low-density a-InGaZnO4 (ρ = 5.53 g/cm³), O atom (neighbours Zn at 1.89 Å (which has 4 O), In at 2.18 Å (5 O), In at 2.20 Å (5 O), In at 2.24 Å (6 O); 2.63 Å from the defect) at interstitial H (charge -1; as H on metal; nearest metals In at 1.8 Å, In at 2.3 Å, Ga at 3.2 Å, Zn at 3.5 Å and Ga at 3.5 Å) by r²SCAN (remark: such values missed their lab check; a learned potential made the glass; usually not the lowest form at this charge) → quadrupole coupling C_Q of ¹⁷O 1.02 MHz, field-gradient asymmetry η 0.59